Calculated properties

| crystal | symmetry | system | functional | remark | result |
|---|---|---|---|---|---|
| (Gd, Si)-codoped ZrO2 in the antipolar Pbca structure (12.5% and 6.25% cation substitution, respectively, with compensating vacancies at 3.12% of O sites) | - | σ = 0, single SQS configuration, Zr26Gd4Si2O62 | HSE06 on r2SCAN+rVV10 geometries | not checked against measurements; 4f levels left out | computed bandgap energy (counting any defect levels) 5.3 eV |
| zinc blende Al0.67Sc0.33N with In on 2.08% of the cation sites | - | stress-free, one quasi-random Al31Sc16InN48 cell | HSE06 on r2SCAN+rVV10 geometries | this method missed its lab check | computed bandgap energy (counting any defect levels) 4.1 eV |
| wurtzite-type Ga0.75Sc0.25N with lutetium substituted on 12.5% of the cation sites | - | σ = 0, single SQS configuration, Ga30Sc12Lu6N48 | DFT-HSE06 | this method missed its lab check | computed bandgap energy (counting any defect levels) 3.5 eV |
| polar orthorhombic (Pca2_1) Hf0.5Zr0.5O2, Gd on 6.25% of cation sites, Si on 3.12% of cation sites, compensating O vacancies on 1.56% of O sites | - | zero pressure, single Zr15Hf14Gd2SiO63 SQS realization, lowest switching path found with all atoms free to move independently, 32 f.u. | HSE06 on r2SCAN+rVV10 geometries | 4f levels left out | computed bandgap energy (at the transition state) 5.6 eV |
| Mg and Ta co-doped wurtzite GaN (16.7% and 8.33% of cation sites, respectively) | - | σ = 0, single SQS configuration, Ga36Mg8Ta4N48 | DFT-HSE06 | this method missed its lab check | computed bandgap energy (counting any defect levels) 3.0 eV |
| TiO2 in the rutile structure with Nd on 1 of the Ti sites and H on 1 of the interstitial sites in 8 formula units | - | lowest in energy of the arrangements tried, cell shape and volume relaxed, space group P1 | HSE06 on r2SCAN+rVV10 geometries | not checked against measurements; the rutile cell is partly reconstructed; 4f levels left out | computed bandgap energy 4.0 eV |
| Ca-doped polar orthorhombic Hf0.5Zr0.5O2 (Pca2₁) with Ca on 3.12% of cation sites and charge-compensating vacancies on 1.56% of O sites | - | (001) film biaxially strained by -1%, one Zr16Hf15CaO63 SQS, P reversal in 32 f.u., lowest path found, path unconstrained | HSE06 on r2SCAN+rVV10 geometries | - | computed bandgap energy (at the transition state) 5.2 eV |
| tetragonal (P42/nmc) phase of ZrO2 doped with Al on 6.25% of cation sites, with 1.56% of the O sites vacant for charge compensation | - | polar-phase (111) in-plane lattice, ε∥ = +3%, this phase in its lowest-energy epitaxial orientation, single quasirandom Zr30Al2O63 supercell | HSE06 on r2SCAN+rVV10 geometries | not checked against measurements; the tetragonal cell is distorted, and is tetragonal only on average | computed bandgap energy (counting any defect levels) 5.5 eV |
| the 180° domain wall on (100) in polar orthorhombic (Pca21) Hf0.5Zr0.5O2 | - | with the tetragonal pattern reversed and the polar layers in register, cations ordered in planes that alternate along c | HSE06 on r2SCAN+rVV10 geometries | not checked against measurements | computed bandgap energy (of a single domain, on the supercell's k-mesh) 5.6 eV; computed bandgap energy (with the walls, on the supercell's k-mesh) 5.6 eV; valence band edge relative to the single-domain value -0.03 eV; conduction band minimum relative to that of a single domain -0.01 eV |
| tetragonal (P42/nmc) Hf0.5Zr0.5O2 with Y on 3.12% of the cation sites, Sc on 3.12% of the cation sites and compensating vacancies on 1.56% of the O sites | - | stress-free, one quasi-random Hf15Zr15YScO63 cell | DFT-PBEsol | not checked against measurements | computed bandgap energy (counting any defect levels) 4.1 eV |
| non-polar Pbcn phase of HfO2 with 6.25% of the cations replaced by Si | - | polar-phase (111) in-plane lattice, ε∥ = +2%, this phase in its lowest-energy epitaxial orientation, single quasirandom Hf30Si2O64 supercell | r2SCAN+rVV10 | not checked against measurements | computed bandgap energy (counting any defect levels) 5.2 eV |
| the 180° domain wall on (10-10) in wurtzite GaN | - | the zigzag inversion boundary IDB*, at +3% biaxial strain across the polar axis | HSE06 on r2SCAN+rVV10 geometries | not checked against measurements; small changes of the gap are unreliable | computed bandgap energy (of a single domain, on the supercell's k-mesh) 2.8 eV; computed bandgap energy (with the walls, on the supercell's k-mesh) 2.8 eV; valence band edge relative to the single-domain value 0.04 eV; conduction band minimum relative to that of a single domain 0.00 eV |
| wurtzite AlN with Be on 4.17% of the cation sites and O on 4.17% of the anion sites | - | σ = 0, single SQS configuration, Al46Be2N46O2 | HSE06 on r2SCAN+rVV10 geometries | this method missed its lab check | computed bandgap energy (counting any defect levels) 5.6 eV |
| antipolar orthorhombic (Pbca) HfO2 with Mn on 6.25% of the cation sites and compensating vacancies on 3.12% of the O sites | - | stress-free, one quasi-random Hf30Mn2O62 cell | HSE06 on r2SCAN+rVV10 geometries | not checked against measurements | computed bandgap energy (counting any defect levels) 3.8 eV |
| AbC AbC-stacked parallel PtSe2-on-HfS2 heterobilayer | - | stacking notation starts at the bottom, capitals mark anions, common in-plane lattice imposed on the layers | HSE06 on r2SCAN+rVV10 geometries | not checked against measurements | computed bandgap energy 1.1 eV |
| ferroelectric Pca21-phase Hf0.5Zr0.5O2 with uncompensated V_O (3.12% of O sites) | - | film orientation (111), +2% biaxial strain, Hf16Zr16O62 simulation cell, one quasi-random structure | HSE06 on r2SCAN+rVV10 geometries | not checked against measurements | computed bandgap energy (counting any defect levels) 2.3 eV |
| polar α-In2Se3-type monolayer Ga2Se3 covered with a monolayer of ZrSe2 | - | 1×1-on-1×1 heterostructure, misfit strain in the polar layer, its tetrahedral side in contact, its dipole directed toward ZrSe2 | HSE06 on r2SCAN+rVV10 geometries | not checked against measurements | computed bandgap energy 0.4 eV |
| NdAlO3 | R-3c | - | HSE06 on r2SCAN+rVV10 geometries | functionals give different space groups; 4f levels left out | computed bandgap energy 5.6 eV |
| perovskite polymorph of CaZrO3 | - | (110) film, 0% epitaxial strain, P-1 structure | DD-PBE0 on r2SCAN+rVV10 geometries | not checked against measurements | computed bandgap energy 6.0 eV |
| P42/nmc tetragonal ZrO2 containing 9.38% cerium on the metal sites | - | σ = 0, single SQS configuration, Zr29Ce3O64 | DFT-PBEsol | not checked against measurements | computed bandgap energy (counting any defect levels) 2.4 eV |
| Te-doped rutile TiO2 (3 Te replacing Ti in 8 formula units) | - | one special quasirandom structure, stress-free, space group C2 | HSE06 on r2SCAN+rVV10 geometries | not checked against measurements | computed bandgap energy 3.0 eV |
| polar orthorhombic (Pca21) HfO2 with Y on 12.5% of the cation sites and compensating vacancies on 3.12% of the O sites, with the dopants filling adjacent cation planes in turn, normal to the polar phase's c axis | - | stress-free, Hf28Y4O62 cell | DFT-PBEsol | not checked against measurements; a more distorted form of the stress-free polar phase is lower | computed bandgap energy (counting any defect levels) 3.5 eV |
| an antiparallel bilayer of InSe in AbbA CbbC stacking | - | sites lettered from the bottom, anions in capitals | HSE06 on r2SCAN+rVV10 geometries | not checked against measurements | computed bandgap energy 1.9 eV |
| tetragonal (P42/nmc) phase of ZrO2 doped with Ba on 3.12% of cation sites, with 1.56% of the O sites vacant for charge compensation | - | polar-phase (111) in-plane lattice, ε∥ = -2%, this phase in its lowest-energy epitaxial orientation, single quasirandom Zr31BaO63 supercell | r2SCAN+rVV10 | not checked against measurements; the tetragonal cell is distorted, and is tetragonal only on average | computed bandgap energy (counting any defect levels) 4.5 eV |